We ran HISS on a Si dangling bond (backed by one Ge, one O and one Si) with B in place of the Si near the interface of HfO2/SiO2 on Si0.5Ge0.5(001) strained to Si (0.6 Å into the Si0.5Ge0.5 from interface 1, the upper (001) face of Si0.5Ge0.5 against SiO2) (remark: one site in one model; not checked against measurements) and found that its passivation reaction energy (negative if exothermic) exchanging atoms with α-rhombohedral B and Si (Fermi level at mid-gap of Si0.5Ge0.5) is -0.31 eV.

When a Si dangling bond (backed by three Si) with B in place of the Si near the interface of nitrided SiO2 on Si(001) (1.4 Å into the Si from interface 1) is calculated with DFT-HSE06 (remark: one site in one model; not checked against measurements), the passivation reaction energy (negative if exothermic) exchanging atoms with α-rhombohedral B and Si (Fermi level at mid-gap of Si) is 0.53 eV.